Computed values

At the DFT (r2SCAN) level, the (20-1) facet of N2 Zr5 (#15) (remark: on the Zr side of (20−1), next to Zr) shows a kinetic barrier to dissociation of surface-bound H2O with the r2SCAN meta-GGA of 0.11 eV, a H2O dissociation TS energy (r2SCAN) of -0.944 eV and a r2SCAN final-state (FS) energy of H2O split into neighbouring adsorbates of -4.08 eV.
According to DFT (r2SCAN), the (11-21) facet of Co1 Ga1 Ti1 (#189) (remark: on the CoGa side of (11−21), O next to Ti, H to Co and Ti) has a kinetic barrier to dissociation of surface-bound H2O with the r2SCAN meta-GGA of 0.54 eV, a r2SCAN final-state (FS) energy of H2O split into neighbouring adsorbates of -1.93 eV and a H2O dissociation TS energy (r2SCAN) of -0.477 eV.
At the DFT (r2SCAN) level, the (110) facet of B2 Fe1 Ir5 Sc2 (#127) (remark: on (110), O nearest to Sc, H to Ir) shows a kinetic barrier to dissociation of surface-bound H2O with the r2SCAN meta-GGA of 0.00 eV and a H2O dissociation TS energy (r2SCAN) of -1.166 eV.
At the DFT (r2SCAN) level, the (001) facet of Co1 La3 Sn7 (#38) (remark: on the La side of (001), O next to La, H to La and Sn) shows a kinetic barrier to dissociation of surface-bound H2O with the r2SCAN meta-GGA of 0.54 eV and a H2O dissociation TS energy (r2SCAN) of -0.137 eV.
At the DFT (r2SCAN) level, the (112) facet of Ir3 Ru1 (#139) (remark: on (112), O next to Ru, H to Ir) shows a kinetic barrier to dissociation of surface-bound H2O with the r2SCAN meta-GGA of 0.92 eV, an activation barrier E_a for dissociative adsorption of H2O(g) calculated with the r2SCAN functional of 0.25 eV, a r2SCAN final-state (FS) energy of H2O split into neighbouring adsorbates of -0.17 eV and a H2O dissociation TS energy (r2SCAN) of 0.254 eV.
According to DFT (r2SCAN), the (001) facet of Sn1 Ta8 (#139) (remark: on (001), nearest to Ta) has a kinetic barrier to dissociation of surface-bound H2O with the r2SCAN meta-GGA of 0.15 eV and a H2O dissociation TS energy (r2SCAN) of -0.807 eV.
At the DFT (r2SCAN) level, the (001) facet of Ge1 Si1 Zr3 (#65) (remark: on the Zr side of (001), next to Zr) shows a kinetic barrier to dissociation of surface-bound H2O with the r2SCAN meta-GGA of 0.03 eV, a H2O dissociation TS energy (r2SCAN) of -0.939 eV and a r2SCAN final-state (FS) energy of H2O split into neighbouring adsorbates of -3.55 eV.
At the DFT (r2SCAN) level, the (10-10) facet of Al1 C2 Cr3 (#194) (remark: on (10−10), O next to Cr, H to Al and Cr) shows a kinetic barrier to dissociation of surface-bound H2O with the r2SCAN meta-GGA of 0.70 eV, an activation barrier E_a for dissociative adsorption of H2O(g) calculated with the r2SCAN functional of 0.05 eV and a H2O dissociation TS energy (r2SCAN) of 0.048 eV.
According to DFT (r2SCAN), the (001) facet of Bi1 In3 Te4 (#139) (remark: on the InTe side of (001), O next to In, H to Te) has a kinetic barrier to dissociation of surface-bound H2O with the r2SCAN meta-GGA of 1.22 eV, an activation barrier E_a for dissociative adsorption of H2O(g) calculated with the r2SCAN functional of 0.95 eV, a r2SCAN final-state (FS) energy of H2O split into neighbouring adsorbates of 0.93 eV and a H2O dissociation TS energy (r2SCAN) of 0.951 eV.
According to DFT (r2SCAN), the (001) facet of Mo1 N1 Zr1 (#129) (remark: on (001), O next to Zr, H to N and Zr) has a kinetic barrier to dissociation of surface-bound H2O with the r2SCAN meta-GGA of 0.25 eV and a H2O dissociation TS energy (r2SCAN) of -0.41 eV.
At the DFT (r2SCAN) level, the (112) facet of Pd4 S1 (#114) (remark: on the Pd side of (112), next to Pd) shows a kinetic barrier to dissociation of surface-bound H2O with the r2SCAN meta-GGA of 1.01 eV, an activation barrier E_a for dissociative adsorption of H2O(g) calculated with the r2SCAN functional of 0.50 eV, a r2SCAN final-state (FS) energy of H2O split into neighbouring adsorbates of -0.14 eV and a H2O dissociation TS energy (r2SCAN) of 0.504 eV.
According to DFT (r2SCAN), the (010) facet of B1 Ti1 W1 (#63) (remark: on the Ti side of (010), O nearest to Ti, H to B) has a kinetic barrier to dissociation of surface-bound H2O with the r2SCAN meta-GGA of 0.18 eV and a H2O dissociation TS energy (r2SCAN) of -0.702 eV.
At the DFT (r2SCAN) level, the (10-10) facet of Fe1 Sb3 Zr5 (#193) (remark: on (10−10), nearest to Zr) shows a kinetic barrier to dissociation of surface-bound H2O with the r2SCAN meta-GGA of 0.60 eV and a H2O dissociation TS energy (r2SCAN) of -0.464 eV.
According to DFT (r2SCAN), the (213) facet of tetragonal Nb5Ge3 (remark: on (213), next to Nb) has a kinetic barrier to dissociation of surface-bound H2O with the r2SCAN meta-GGA of 0.16 eV, a r2SCAN final-state (FS) energy of H2O split into neighbouring adsorbates of -3.15 eV and a H2O dissociation TS energy (r2SCAN) of -0.872 eV.
According to DFT (r2SCAN), the (110) surface of B2 CoGa (Pm-3m) (remark: on (110), next to Co) has a kinetic barrier to dissociation of surface-bound H2O with the r2SCAN meta-GGA of 1.07 eV, an activation barrier E_a for dissociative adsorption of H2O(g) calculated with the r2SCAN functional of 0.74 eV and a H2O dissociation TS energy (r2SCAN) of 0.742 eV.
According to DFT (r2SCAN), the (11-20) facet of Nb2 Ru1 Ta2 (#166) (remark: on (11−20), O next to Nb, H to Nb, Ru and Ta) has a kinetic barrier to dissociation of surface-bound H2O with the r2SCAN meta-GGA of 0.31 eV, a H2O dissociation TS energy (r2SCAN) of -0.541 eV and a r2SCAN final-state (FS) energy of H2O split into neighbouring adsorbates of -2.50 eV.
According to DFT (r2SCAN), the (10-14) facet of Ga1 Sn1 Sr1 (#194) (remark: on (10−14), O next to Sr, H to Ga and Sr) has a kinetic barrier to dissociation of surface-bound H2O with the r2SCAN meta-GGA of 0.38 eV and a H2O dissociation TS energy (r2SCAN) of -0.403 eV.
According to DFT (r2SCAN), the (112) facet of Au3 Ba1 Ge1 (#107) (remark: on the Ge side of (112), O next to Ba, H to Ge) has a kinetic barrier to dissociation of surface-bound H2O with the r2SCAN meta-GGA of 1.05 eV, an activation barrier E_a for dissociative adsorption of H2O(g) calculated with the r2SCAN functional of 0.31 eV and a H2O dissociation TS energy (r2SCAN) of 0.311 eV.
According to DFT (r2SCAN), the (101) facet of Ge1 Rh1 Zr1 (#62) (remark: on (101), O next to Zr, H to Rh and Zr) has a kinetic barrier to dissociation of surface-bound H2O with the r2SCAN meta-GGA of 0.18 eV, a r2SCAN final-state (FS) energy of H2O split into neighbouring adsorbates of -2.85 eV and a H2O dissociation TS energy (r2SCAN) of -0.937 eV.
According to DFT (r2SCAN), the (001) surface of stannite Cu2HgSnSe4 (I-42m) (remark: on (001), O next to Cu, H to Se) has a kinetic barrier to dissociation of surface-bound H2O with the r2SCAN meta-GGA of 1.85 eV, an activation barrier E_a for dissociative adsorption of H2O(g) calculated with the r2SCAN functional of 1.48 eV, a r2SCAN final-state (FS) energy of H2O split into neighbouring adsorbates of 1.37 eV and a H2O dissociation TS energy (r2SCAN) of 1.485 eV.
According to DFT (r2SCAN), the (001) facet of Gd1 In5 Ru1 (#123) (remark: on the GdIn side of (001), O next to Gd, H to Gd and In) has a kinetic barrier to dissociation of surface-bound H2O with the r2SCAN meta-GGA of 0.83 eV, a r2SCAN final-state (FS) energy of H2O split into neighbouring adsorbates of -1.15 eV and a H2O dissociation TS energy (r2SCAN) of -0.049 eV.
At the DFT (r2SCAN) level, the (110) surface of NiPdSi2 (Pmc21) (remark: on (110), nearest to Si) shows a kinetic barrier to dissociation of surface-bound H2O with the r2SCAN meta-GGA of 0.33 eV and a H2O dissociation TS energy (r2SCAN) of -0.16 eV.
According to DFT (r2SCAN), the (001) surface of Ta2W5Mo5 (C2/m) (remark: on the TaWMo side of (001), O next to Mo and Ta, H to Mo) has a kinetic barrier to dissociation of surface-bound H2O with the r2SCAN meta-GGA of 0.43 eV and a H2O dissociation TS energy (r2SCAN) of -0.37 eV.
At the DFT (r2SCAN) level, the (100) facet of Al1 Nb6 Os1 (#200) (remark: on the Nb2Al side of (100), next to Nb) shows a kinetic barrier to dissociation of surface-bound H2O with the r2SCAN meta-GGA of 0.30 eV, a r2SCAN final-state (FS) energy of H2O split into neighbouring adsorbates of -2.38 eV and a H2O dissociation TS energy (r2SCAN) of -0.695 eV.
At the DFT (r2SCAN) level, the (0001) surface of hcp Sc (P63/mmc) (remark: on (0001)) shows a kinetic barrier to dissociation of surface-bound H2O with the r2SCAN meta-GGA of 0.07 eV, a r2SCAN final-state (FS) energy of H2O split into neighbouring adsorbates of -3.91 eV and a H2O dissociation TS energy (r2SCAN) of -0.662 eV.
At the DFT (r2SCAN) level, the (10-12) facet of C3 Hf2 Ta1 (#164) (remark: on (10−12), O next to Hf, H to C and Hf) shows a kinetic barrier to dissociation of surface-bound H2O with the r2SCAN meta-GGA of 0.30 eV and a H2O dissociation TS energy (r2SCAN) of -0.446 eV.
At the DFT (r2SCAN) level, the (510) surface of Hf5N2 (C2/c) (remark: on (510), O next to Hf, H to Hf and N) shows a kinetic barrier to dissociation of surface-bound H2O with the r2SCAN meta-GGA of 0.09 eV.
According to DFT (r2SCAN), the (001) facet of C3 Hf2 Ti2 (#12) (remark: on (001), O next to Hf and Ti, H to Hf) has a kinetic barrier to dissociation of surface-bound H2O with the r2SCAN meta-GGA of 0.03 eV.
According to DFT (r2SCAN), the (010) facet of Ga1 Mn5 (#65) (remark: on the Mn side of (010), nearest to Mn) has a kinetic barrier to dissociation of surface-bound H2O with the r2SCAN meta-GGA of 0.30 eV and a H2O dissociation TS energy (r2SCAN) of -0.247 eV.
According to DFT (r2SCAN), the (110) facet of In5 Mg2 Rh1 (#123) (remark: on (110), O next to Mg, H to Rh) has a kinetic barrier to dissociation of surface-bound H2O with the r2SCAN meta-GGA of 0.81 eV and a H2O dissociation TS energy (r2SCAN) of -0.353 eV.
According to DFT (r2SCAN), the (112) surface of YCoGa5 (P4/mmm) (remark: on (112), O next to Y, H to Ga and Y) has a kinetic barrier to dissociation of surface-bound H2O with the r2SCAN meta-GGA of 0.85 eV, a H2O dissociation TS energy (r2SCAN) of -0.005 eV and a r2SCAN final-state (FS) energy of H2O split into neighbouring adsorbates of -0.88 eV.
According to DFT (r2SCAN), the (111) facet of A15 Ti3Ir (remark: on (111), O next to Ti, H to Ir and Ti) has a kinetic barrier to dissociation of surface-bound H2O with the r2SCAN meta-GGA of 0.15 eV, a r2SCAN final-state (FS) energy of H2O split into neighbouring adsorbates of -3.15 eV and a H2O dissociation TS energy (r2SCAN) of -0.903 eV.